Sn(SeO4)F2 (P4/n); HSE; theoretical minimum direct band gap: 5.60 eV; theoretical band gap including spin-orbit coupling: 5.44 eV
Cu15Cd8InSi8Te8S24 (P1, #1); r2SCANh; calculated density: 4.83 g/cm³; energy relative to the most stable decomposition products: 78 meV per atom
NaBiO3 (C2/m), no spin; r2SCAN+rVV10; enthalpy of formation: -1.29 eV atom⁻¹
Nb-Ag compound NbAg (Cmme, #67); r²SCAN; calculated density: 9.48 g/cm³; crystal binding energy relative to isolated atoms: 4.55 eV atom⁻¹; DOS at EF: 0.59 per eV per atom
neodymium copper nickel oxide (NdCu3Ni4O12) (Im-3, #204); r²SCAN; bulk elastic modulus: 222 GPa
Th3N4 (R-3m), (01-15) surface; r2SCAN+rVV10 (remark: about 1.2 eV more on a face of like energy); ionization energy (IE) calculated with a semilocal XC functional: 3.49 eV; semilocal electron affinity χ = E_vac − EC: 1.76 eV
lanthanum yttrium aluminum oxide (La3Y2Al3O12) (Ia-3d, #230), ion: O, by: vacancy, directions: 1; a learned potential (on structures that it relaxed and DFT didn't); activation energy for oxygen migration by the vacancy mechanism along the most favourable path, from a machine-learned interatomic potential: 1.24 eV
y-Y2Si2O7, (0 0 1) surface; r²SCAN; ionization potential: 7.52 eV
InZr4N5 (I4/m); r²SCAN; net magnetization: 0.00 Bohr magnetons per atom
iron aluminum boride (Fe2AlB4) (Immm, #71); r²SCAN; calculated density: 5.30 g/cm³; energy relative to the most stable decomposition products: 112 meV per atom; crystal binding energy relative to isolated atoms: 5.48 eV atom⁻¹; DOS at EF: 0.18 per eV per atom
NaLiRh5Au5In20 (Cm, #8); r²SCAN; enthalpy of formation: -0.36 eV atom⁻¹
HoZnPO (R-3m, #166), H at an interstitial site; the study of a defect (r2SCAN, against HSE06's band edges); formation energy of the defect with the Fermi level at mid-gap, under growth conditions that favour it: 0.75 eV; E_f(H_i⁺, EF = E_VBM): 1.40 eV
Ba3NTe (P6_3/mmc, #194), (10-10) surface; r²SCAN; surface energy: 0.12 J m-2
cesium indium aluminum telluride (Cs3In2AlTe6) (I4/mcm, #140), (1 0 0) surface; r2SCAN+rVV10; surface energy: 0.28 J m-2
strontium vanadium oxide (Sr4VO6) (R-3c, #167); r²SCAN; theoretical minimum direct band gap: 0.68 eV
ordered Sn0.1Si0.9 (I-4, #82), (2 1 1) surface; r²SCAN (remark: may be polar); surface energy: 1.47 J m-2
Ti-Ga-Sn compound Ti15Ga5Sn4 (Ima2, #46); r²SCAN; shear elastic modulus: 68 GPa; E-modulus: 171 GPa
molybdenum gallium boride (Mo4GaB4) (Immm, #71); r²SCAN; calculated density: 8.54 g/cm³; crystal binding energy relative to isolated atoms: 5.97 eV atom⁻¹; DOS at EF: 0.328 per eV per atom
BiTaSe2 (P-6m2); r2SCAN+rVV10; enthalpy of formation: -0.67 eV atom⁻¹
cesium vanadium oxide (CsV7O16) (P-4, #81); r²SCAN (remark: the magnetic order is undecided); maximum atomic magnetic moment μ_max: 0.80 μB; spontaneous magnetization: 0.10 T; Fermi-level spin polarization magnitude: 57 %; magnetic energy difference ΔE = E_other − EFM (lowest-energy other order): 0.0 meV per magnetic atom
ordered In0.25Al0.75P (Pmc2_1, #26); r²SCAN; enthalpy of formation: -0.64 eV atom⁻¹
tantalum gallium carbide (Ta3GaC2) (P6_3/mmc, #194); r²SCAN; volume per atom: 13.1 A^3/atom
palladium indium oxide (PdIn2O4) (P2_1/c, #14); HSE; theoretical band gap Eg: 2.04 eV
NaCa3AlAs2Se2 (C2/c); r2SCAN+rVV10; theoretical band gap Eg: 1.88 eV